- ordered TiSi₀.₈₇₅Ge₀.₁₂₅ (P2/m), As_Si center (site 5 of 5), 1 in 14: GGA-PBEsol ΔE_sub 0.16 eV